[r2SCAN] BaMg2Ti2O7 (Imm2): m_e* (DOS) = 4.3 m₀, N_c at 300 K = 2.2e+20 cm⁻³, energy separation to the next conduction band = 0.25 eV, hole effective mass m_h* = 1.8 m₀, m_h* (DOS) = 4.3 m₀, N_v at 300 K = 2.2e+20 cm⁻³
[r2SCAN+rVV10] SbI2F6 (P-1): m_e* (DOS) = 11 m₀, N_c at 300 K = 9e+20 cm⁻³, energy separation to the next conduction band = 1.14 eV, hole effective mass m_h* = 2.3 m₀, m_h* (DOS) = 2.9 m₀, N_v at 300 K = 1.2e+20 cm⁻³
[r2SCAN] CsK2ScF6 (P21/c): m_e* (DOS) = 0.61 m₀, N_c at 300 K = 1.2e+19 cm⁻³, energy separation to the next conduction band = 0.66 eV, hole effective mass m_h* = 22 m₀, m_h* (DOS) = 20 m₀, N_v at 300 K = 2.3e+21 cm⁻³
[r2SCAN+U] Br8 Pb1 Tl2 U1 (No. 2): m_e* (DOS) = 10 m₀, N_c at 300 K = 8.1e+20 cm⁻³, energy distance to the next-lowest conduction band with the same spin orientation = 0.07 eV, energy separation to the opposite-spin conduction band minimum = 0.96 eV, hole effective mass m_h* = 2.9 m₀, m_h* (DOS) = 3.7 m₀
[r2SCAN+U] K1 Mn1 O4 Rb1 (No. 62): m_e* (DOS) = 2.4 m₀, N_c at 300 K = 9.5e+19 cm⁻³, energy distance to the next-lowest conduction band with the same spin orientation = 0.00 eV, energy separation to the opposite-spin conduction band minimum = 0.91 eV, hole effective mass m_h* = 6.1 m₀, m_h* (DOS) = 4.3 m₀
[r2SCAN+rVV10] Rb3ScS3 (C2/m): m_e* (DOS) = 2.4 m₀, N_c at 300 K = 9.6e+19 cm⁻³, energy separation to the next conduction band = 0.64 eV, hole effective mass m_h* = 11 m₀, m_h* (DOS) = 8.9 m₀, N_v at 300 K = 6.7e+20 cm⁻³
[r2SCAN+rVV10] KPb2SbCl8 (P2/m): m_e* (DOS) = 2.1 m₀, N_c at 300 K = 7.5e+19 cm⁻³, energy separation to the next conduction band = 0.01 eV, hole effective mass m_h* = 0.88 m₀, m_h* (DOS) = 0.91 m₀, N_v at 300 K = 2.2e+19 cm⁻³
[r2SCAN] CsKAgF6 (C2): m_e* (DOS) = 19 m₀, N_c at 300 K = 2.1e+21 cm⁻³, energy separation to the opposite-spin conduction band minimum = 0.32 eV, hole effective mass m_h* = 22 m₀, m_h* (DOS) = 12 m₀, N_v at 300 K = 1e+21 cm⁻³
[r2SCAN] K1 Nb1 O7 Si2 (No. 100): m_e* (DOS) = 2.5 m₀, N_c at 300 K = 9.8e+19 cm⁻³, energy separation to the next conduction band = 0.03 eV, hole effective mass m_h* = 2.8 m₀, m_h* (DOS) = 7.3 m₀, N_v at 300 K = 4.9e+20 cm⁻³
[r2SCAN] HgGa4As4S (R3m): m_e* (DOS) = 0.055 m₀, N_c at 300 K = 3.2e+17 cm⁻³, energy separation to the next conduction band = 0.60 eV, hole effective mass m_h* = 0.37 m₀, m_h* (DOS) = 0.91 m₀, N_v at 300 K = 2.2e+19 cm⁻³
[r2SCAN+rVV10] P2 Sr2 Zn1 (No. 72): m_e* (DOS) = 0.75 m₀, N_c at 300 K = 1.6e+19 cm⁻³, energy separation to the next conduction band = 0.20 eV, hole effective mass m_h* = 0.72 m₀, m_h* (DOS) = 1.1 m₀, N_v at 300 K = 2.7e+19 cm⁻³
[r2SCAN+rVV10] KTl2AsCl6 (R-3): m_e* (DOS) = 2.8 m₀, N_c at 300 K = 1.2e+20 cm⁻³, energy separation to the next conduction band = 0.10 eV, hole effective mass m_h* = 3.5 m₀, m_h* (DOS) = 3.2 m₀, N_v at 300 K = 1.5e+20 cm⁻³
[r2SCAN] Er1 Li3 Pm2 Se6 (No. 12): m_e* (DOS) = 1.1 m₀, N_c at 300 K = 3.1e+19 cm⁻³, energy separation to the next conduction band = 0.42 eV, hole effective mass m_h* = 0.76 m₀, m_h* (DOS) = 1.8 m₀, N_v at 300 K = 6.2e+19 cm⁻³
[r2SCAN+U+rVV10] Al1 Br6 Fe1 (No. 8): m_e* (DOS) = 10 m₀, N_c at 300 K = 8.2e+20 cm⁻³, energy distance to the next-lowest conduction band with the same spin orientation = 0.03 eV, hole effective mass m_h* = 5.0 m₀, m_h* (DOS) = 7.9 m₀, N_v at 300 K = 5.5e+20 cm⁻³
[r2SCAN] Cr1 La2 O2 Se2 (No. 2): m_e* (DOS) = 2.2 m₀, N_c at 300 K = 8.4e+19 cm⁻³, energy distance to the next-lowest conduction band with the same spin orientation = 0.36 eV, hole effective mass m_h* = 2.8 m₀, m_h* (DOS) = 4.5 m₀, N_v at 300 K = 2.4e+20 cm⁻³
[r2SCAN] Ce4ThN5H4 (I-4): m_e* (DOS) = 9.3 m₀, N_c at 300 K = 7.1e+20 cm⁻³, energy distance to the next-lowest conduction band with the same spin orientation = 0.01 eV, energy separation to the opposite-spin conduction band minimum = 0.35 eV, m_h* (DOS) = 21 m₀, N_v at 300 K = 2.3e+21 cm⁻³
[r2SCAN+rVV10] CaAlCl5 (C2/c): m_e* (DOS) = 0.52 m₀, N_c at 300 K = 9.4e+18 cm⁻³, energy separation to the next conduction band = 0.65 eV, hole effective mass m_h* = 10 m₀, m_h* (DOS) = 12 m₀, N_v at 300 K = 1.1e+21 cm⁻³
[r2SCAN] Ca1 O2 (No. 139): m_e* (DOS) = 3.0 m₀, N_c at 300 K = 1.3e+20 cm⁻³, energy separation to the next conduction band = 0.00 eV, hole effective mass m_h* = 2.2 m₀, m_h* (DOS) = 7.3 m₀, N_v at 300 K = 5e+20 cm⁻³
[r2SCAN+rVV10] RaCa2As2 (P-3m1): m_e* (DOS) = 1.3 m₀, N_c at 300 K = 3.9e+19 cm⁻³, energy separation to the next conduction band = 1.35 eV, hole effective mass m_h* = 2.2 m₀, m_h* (DOS) = 9.9 m₀, N_v at 300 K = 7.8e+20 cm⁻³
[r2SCAN] B3 Ba3 O9 Rh1 (No. 148): m_e* (DOS) = 11 m₀, N_c at 300 K = 8.6e+20 cm⁻³, energy separation to the next conduction band = 0.00 eV, hole effective mass m_h* = 12 m₀, m_h* (DOS) = 15 m₀, N_v at 300 K = 1.4e+21 cm⁻³
[r2SCAN+rVV10] Br1 Cl2 N1 Y2 (No. 12): m_e* (DOS) = 2.5 m₀, N_c at 300 K = 9.8e+19 cm⁻³, energy separation to the next conduction band = 1.18 eV, hole effective mass m_h* = 2.8 m₀, m_h* (DOS) = 7.6 m₀, N_v at 300 K = 5.2e+20 cm⁻³
[r2SCAN+rVV10] Al1 Li1 Sb2 Sr1 (No. 156): m_e* (DOS) = 0.11 m₀, N_c at 300 K = 9.5e+17 cm⁻³, energy separation to the next conduction band = 1.57 eV, hole effective mass m_h* = 0.40 m₀, m_h* (DOS) = 0.80 m₀, N_v at 300 K = 1.8e+19 cm⁻³
[r2SCAN+rVV10] Ce1 Cl6 H2 (No. 15): m_e* (DOS) = 46 m₀, N_c at 300 K = 7.9e+21 cm⁻³, energy separation to the next conduction band = 0.00 eV, hole effective mass m_h* = 8.4 m₀, m_h* (DOS) = 9.7 m₀, N_v at 300 K = 7.6e+20 cm⁻³
[r2SCAN+U] La2FePtO6 (P-1): m_e* (DOS) = 2.7 m₀, N_c at 300 K = 1.1e+20 cm⁻³, energy distance to the next-lowest conduction band with the same spin orientation = 0.26 eV, hole effective mass m_h* = 5.6 m₀, m_h* (DOS) = 6.8 m₀, N_v at 300 K = 4.4e+20 cm⁻³
[r2SCAN] B4 Ga8 O18 (No. 8): m_e* (DOS) = 0.43 m₀, N_c at 300 K = 7e+18 cm⁻³, energy separation to the next conduction band = 1.79 eV, hole effective mass m_h* = 35 m₀, m_h* (DOS) = 16 m₀, N_v at 300 K = 1.6e+21 cm⁻³
[r2SCAN+U] Ba1 Ce1 Li1 O3 (No. 63): m_e* (DOS) = 0.64 m₀, N_c at 300 K = 1.3e+19 cm⁻³, energy distance to the next-lowest conduction band with the same spin orientation = 0.75 eV, m_h* (DOS) = 28 m₀, N_v at 300 K = 3.8e+21 cm⁻³, separation of the two highest valence bands in the VBM spin channel = 0.00 eV
[r2SCAN+rVV10] C5H12BrNO (P21/m): m_e* (DOS) = 1.9 m₀, N_c at 300 K = 6.5e+19 cm⁻³, energy separation to the next conduction band = 0.14 eV, hole effective mass m_h* = 6.1 m₀, m_h* (DOS) = 17 m₀, N_v at 300 K = 1.7e+21 cm⁻³
[r2SCAN+rVV10] C6H4Br2O2S (No. 9): m_e* (DOS) = 1.7 m₀, N_c at 300 K = 5.4e+19 cm⁻³, energy separation to the next conduction band = 0.13 eV, hole effective mass m_h* = 9.3 m₀, m_h* (DOS) = 7.1 m₀, N_v at 300 K = 4.7e+20 cm⁻³
[r2SCAN+U] Co1 O6 Pb2 Pu1 (No. 12): m_e* (DOS) = 6.0 m₀, N_c at 300 K = 3.7e+20 cm⁻³, energy distance to the next-lowest conduction band with the same spin orientation = 0.01 eV, energy separation to the opposite-spin conduction band minimum = 0.87 eV, hole effective mass m_h* = 4.0 m₀, m_h* (DOS) = 2.5 m₀
[r2SCAN+U] Hg2Ni2SF6 (Fd-3m): m_e* (DOS) = 0.44 m₀, N_c at 300 K = 7.3e+18 cm⁻³, energy distance to the next-lowest conduction band with the same spin orientation = 2.29 eV, hole effective mass m_h* = 2.2 m₀, m_h* (DOS) = 2.2 m₀, N_v at 300 K = 8.4e+19 cm⁻³
[r2SCAN] PdSi3P4 (I-42m): m_e* (DOS) = 0.60 m₀, N_c at 300 K = 1.2e+19 cm⁻³, energy separation to the next conduction band = 0.34 eV, hole effective mass m_h* = 0.52 m₀, m_h* (DOS) = 3.5 m₀, N_v at 300 K = 1.7e+20 cm⁻³
[r2SCAN+rVV10] C4H6BF4LiO2 (No. 19): m_e* (DOS) = 19 m₀, N_c at 300 K = 2e+21 cm⁻³, energy separation to the next conduction band = 0.00 eV, m_h* (DOS) = 31 m₀, N_v at 300 K = 4.3e+21 cm⁻³, VB1–VB2 splitting = 0.00 eV